Calculated properties

1. wurtzite gallium(III) nitride in P63mc, fluorine–aluminum complex (F_i–Al_Ga), charge 0, spin 1/2, about Cs symmetry, nucleus: Ga with 4 N at 1.96 to 1.97 Å, 2.56 Å from the atom with the most spin: PBEsol on HSE06 geometries (remark: this charge is never the stable one) ⁶⁹Ga quadrupolar coupling constant CQ 3.42 MHz, site spin magnetisation (Voronoi-cell integration) 0.003 electrons